Simulation summary

Zn2GaO2N (Cmc21)
functional: r²SCAN
lattice thermal conductivity along a at 300 K by the Boltzmann equation in r2SCAN: 33.05 W/(m K)
lattice thermal conductivity along b at 300 K by the Boltzmann equation in r2SCAN: 37.32 W/(m K)
lattice thermal conductivity along c at 300 K by the Boltzmann equation in r2SCAN: 39.97 W/(m K)
free path beyond which half of the heat is carried at 300 K by the Boltzmann equation in r2SCAN: 206.4 nm
mean lattice thermal conductivity with one isotope of each element at 300 K by the Boltzmann equation in r2SCAN: 38.86 W/(m K)
share of the heat-carrying phonons' scattering that is by four-phonon collisions at 300 K by the Boltzmann equation in r2SCAN: 7.5 %

cubic ordered CaSe0.25S0.75 (Pm-3m)
functional: r²SCAN
lattice thermal conductivity along a at 300 K by the Boltzmann equation in r2SCAN: 14.45 W/(m K)
lattice thermal conductivity along b at 300 K by the Boltzmann equation in r2SCAN: 14.45 W/(m K)
lattice thermal conductivity along c at 300 K by the Boltzmann equation in r2SCAN: 14.45 W/(m K)
free path beyond which half of the heat is carried at 300 K by the Boltzmann equation in r2SCAN: 39.1 nm
mean lattice thermal conductivity with one isotope of each element at 300 K by the Boltzmann equation in r2SCAN: 15.09 W/(m K)
share of the heat-carrying phonons' scattering that is by four-phonon collisions at 300 K by the Boltzmann equation in r2SCAN: 12.0 %

orthorhombic Ba3Al2N4 (Pnna)
functional: r²SCAN
lattice thermal conductivity along a at 300 K by the Boltzmann equation in r2SCAN: 1.77 W/(m K)
lattice thermal conductivity along b at 300 K by the Boltzmann equation in r2SCAN: 5.53 W/(m K)
lattice thermal conductivity along c at 300 K by the Boltzmann equation in r2SCAN: 1.69 W/(m K)
free path beyond which half of the heat is carried at 300 K by the Boltzmann equation in r2SCAN: 6.0 nm
mean lattice thermal conductivity with one isotope of each element at 300 K by the Boltzmann equation in r2SCAN: 3.05 W/(m K)
share of the heat-carrying phonons' scattering that is by four-phonon collisions at 300 K by the Boltzmann equation in r2SCAN: 6.3 %

Mg3V2O8 (Cmce)
functional: r²SCAN
lattice thermal conductivity along a at 300 K by the Boltzmann equation in r2SCAN: 9.27 W/(m K)
lattice thermal conductivity along b at 300 K by the Boltzmann equation in r2SCAN: 8.65 W/(m K)
lattice thermal conductivity along c at 300 K by the Boltzmann equation in r2SCAN: 10.59 W/(m K)
free path beyond which half of the heat is carried at 300 K by the Boltzmann equation in r2SCAN: 50.9 nm
mean lattice thermal conductivity with one isotope of each element at 300 K by the Boltzmann equation in r2SCAN: 9.55 W/(m K)
share of the heat-carrying phonons' scattering that is by four-phonon collisions at 300 K by the Boltzmann equation in r2SCAN: 3.4 %

orthorhombic Y2AlTe (Cmcm)
functional: r²SCAN
remark: without scattering by electrons; metallic, and in good metals electrons carry most of the heat; the lattice part leaves out scattering by electrons, so may be too high
lattice thermal conductivity along a at 300 K by the Boltzmann equation in r2SCAN: 10.57 W/(m K)
lattice thermal conductivity along b at 300 K by the Boltzmann equation in r2SCAN: 4.07 W/(m K)
lattice thermal conductivity along c at 300 K by the Boltzmann equation in r2SCAN: 10.62 W/(m K)
mean lattice thermal conductivity with one isotope of each element at 300 K by the Boltzmann equation in r2SCAN: 8.55 W/(m K)
lattice thermal conductivity in its best direction at 300 K by the Boltzmann equation in r2SCAN: 10.62 W/(m K)

xenotime-type lutetium orthoarsenate
functional: r²SCAN
lattice thermal conductivity along a at 300 K by the Boltzmann equation in r2SCAN: 9.76 W/(m K)
lattice thermal conductivity along b at 300 K by the Boltzmann equation in r2SCAN: 9.76 W/(m K)
lattice thermal conductivity along c at 300 K by the Boltzmann equation in r2SCAN: 12.43 W/(m K)
free path beyond which half of the heat is carried at 300 K by the Boltzmann equation in r2SCAN: 50.6 nm
mean lattice thermal conductivity with one isotope of each element at 300 K by the Boltzmann equation in r2SCAN: 10.66 W/(m K)
share of the heat-carrying phonons' scattering that is by four-phonon collisions at 300 K by the Boltzmann equation in r2SCAN: 4.0 %

rhombohedral perovskite lanthanum gallium oxide
functional: r²SCAN
lattice thermal conductivity along a at 300 K by the Boltzmann equation in r2SCAN: 3.11 W/(m K)
lattice thermal conductivity along b at 300 K by the Boltzmann equation in r2SCAN: 3.11 W/(m K)
lattice thermal conductivity along c at 300 K by the Boltzmann equation in r2SCAN: 4.09 W/(m K)
free path beyond which half of the heat is carried at 300 K by the Boltzmann equation in r2SCAN: 2.9 nm
mean lattice thermal conductivity with one isotope of each element at 300 K by the Boltzmann equation in r2SCAN: 3.44 W/(m K)
share of the heat-carrying phonons' scattering that is by four-phonon collisions at 300 K by the Boltzmann equation in r2SCAN: 18.3 %

orthorhombic ordered InAs0.25P0.75 (Amm2)
functional: r2SCAN+rVV10
lattice thermal conductivity along a at 300 K by the Boltzmann equation in r2SCAN: 36.38 W/(m K)
lattice thermal conductivity along b at 300 K by the Boltzmann equation in r2SCAN: 32.73 W/(m K)
lattice thermal conductivity along c at 300 K by the Boltzmann equation in r2SCAN: 32.59 W/(m K)
free path beyond which half of the heat is carried at 300 K by the Boltzmann equation in r2SCAN: 570.9 nm
mean lattice thermal conductivity with one isotope of each element at 300 K by the Boltzmann equation in r2SCAN: 34.01 W/(m K)
share of the heat-carrying phonons' scattering that is by four-phonon collisions at 300 K by the Boltzmann equation in r2SCAN: 30.5 %